Computed values

| compound | space group | case | theory | remark | result |
|---|---|---|---|---|---|
| Sr3In2Bi4 | C2/c | Sr migration by the vacancy mechanism, path: the easiest | r²SCAN+rVV10 on a learned potential's paths | - | migration barrier 0.58 eV |
| Ba1 La2 O5 Pt1 | P4/mbm | migration of the Ba vacancy, ion charge: 2, path: the easiest | r²SCAN on a learned potential's paths | - | migration barrier 4.31 eV |
| zinc oxide | - | Ni–vacancy pair moving on the Zn sublattice, 2- charge state, unpaired electrons: 2 | r2SCAN meta-GGA | this method missed its lab check | migration barrier (within the (0 0 1) plane) 0.96 eV |
| garnet YAG | - | interstitial Ga diffusion, 3+ charge state | r2SCAN meta-GGA | - | migration barrier (in all three dimensions) 0.98 eV |
| orthorhombic disilicon dinitride oxide | - | interstitial Ge diffusion, 2+ charge state | HSE06 hybrid DFT | - | migration barrier (along [0 0 1]) 0.70 eV |
| bixbyite indium oxide | - | interstitial Fe diffusion, 2+ charge state, unpaired electrons: 4 | r2SCAN meta-GGA | - | migration barrier (in all three dimensions) 0.70 eV |
| polar orthorhombic hafnium oxide | - | Sc–vacancy pair moving on the Hf sublattice, 5- charge state | r2SCAN meta-GGA | The guest and the vacancy have formal charges of one sign, so they may repel, and be kept together only by the definition; The r2SCAN search in 96 sites also met a path whose top is at only about 2.2 eV | migration barrier (along [0 0 1]) 2.68 eV; top of the highest hop in which the guest moves 1.65 eV; upper bound on the migration barrier (within the (0 1 0) plane) 2.96 eV; upper bound on the migration barrier (in all three dimensions) 3.91 eV |
| iridium | - | Ru–vacancy pair moving on the Ir sublattice | r2SCAN meta-GGA | - | migration barrier (in all three dimensions) 2.81 eV; top of the highest hop in which the guest moves 2.81 eV; activation energy of diffusion 4.44 eV; vacancy formation energy 1.58 eV; solute-vacancy binding energy (positive if they attract) -0.05 eV |
| Y2O3 | Ia-3 | Ar migration by the interstitial mechanism, bixbyite, charge 0 | r2SCAN meta-GGA | - | migration barrier (in all three dimensions) 1.82 eV |
| ordered In₁.₅Ga₀.₅O₃ | R3̄ | migration of the O vacancy, ion charge: -2, path: the easiest | HSE06 on a learned potential's paths | In the semilocal functional, the barrier in all three directions came out 0.08 eV below that of the easiest path, which can't be so. The two calculations differ in their size corrections or in the hops that they took to DFT, and both are that unsure. HSE06's barrier rests on the same search, and may be as unsure | migration barrier 0.82 eV |
| corundum alumina | - | interstitial Cr diffusion, 3+ charge state, unpaired electrons: 3 | HSE06 hybrid DFT | 1 of the search's elastic bands or relaxations gave no result, which could hide a lower path | migration barrier (along [0 0 1]) 3.34 eV |
| germanium | - | interstitial B diffusion, 1+ charge state | CCSD(T) embedded in RPA+ | The program warned of gap_may_close | migration barrier (in all three dimensions) 0.45 eV |
| diamond-cubic carbon | - | interstitial Ge diffusion, 2+ charge state | RPA+ on r²SCAN's orbitals | - | migration barrier (in all three dimensions) 4.95 eV |
| BN | P63/mmc | W migration by the interstitial mechanism, hexagonal, charge +2, unpaired electrons: 2 | HSE06 hybrid DFT | - | migration barrier (within the (0 0 1) plane) 1.94 eV |
| Ba1 Hf1 O9 Si3 | P6̄c2 | migration of the Ba vacancy, ion charge: 2, path: the easiest | r²SCAN on a learned potential's paths | - | migration barrier 1.64 eV |
| rhombohedral lanthanum aluminate | - | interstitial Ni diffusion, 2+ charge state | RPA+ on r²SCAN's orbitals | At the highest saddle the closed shell isn't the lowest electronic state; If the spin changes on the way, to 2 unpaired electrons, the barrier in r2SCAN could be as low as 2.36 eV; If the spin changes on the way, to 2 unpaired electrons, the barrier in HSE06 could be as low as 2.08 eV; r2SCAN's gap at that k-point is only 0.18 eV in one structure, and the RPA is unsure at small gaps; this method missed its lab check | migration barrier (along [1 2 -1]) 3.20 eV |
| silicon | - | interstitial Zn diffusion, 2+ charge state | r2SCAN meta-GGA | - | migration barrier (in all three dimensions) 0.36 eV |
| O8 Pb2 Ti3 | C2/m | interstitial Pb diffusion, ion charge: 2, path: the easiest | r²SCAN+rVV10 on a learned potential's paths | - | migration barrier 0.42 eV |
| bulk 2H-tungsten disulfide | - | interstitial N diffusion, neutral charge state, unpaired electrons: 1 | HSE06 hybrid DFT | this method missed its lab check | migration barrier (within the (0 0 1) plane) 2.76 eV |
| wurtzite beryllium oxide | - | interstitial Br diffusion, 1- charge state | r2SCAN meta-GGA | - | migration barrier (in all three dimensions) 2.75 eV |
| CaPtGe2 | Immm | Ge migration by the interstitial mechanism, path: the easiest | r²SCAN on a learned potential's paths | - | migration barrier 0.60 eV |
| scandium(III) sulfide | Fddd | migration of the S vacancy, ion charge: -2, path: the easiest | r²SCAN on a learned potential's paths | - | migration barrier 1.67 eV |
| AlN | P63mc | Ga migration by the interstitial mechanism, wurtzite, charge +3 | r2SCAN meta-GGA | - | migration barrier (within the (0 0 1) plane) 1.39 eV; upper bound on the migration barrier (in all three dimensions) 1.91 eV |
| hexagonal lanthanum oxide | - | migration of the O vacancy, 2+ charge state | CCSD(T) embedded in RPA+ | not checked against measurements | migration barrier (one hop, over the second shortest distance, 3.14 Å) 0.54 eV |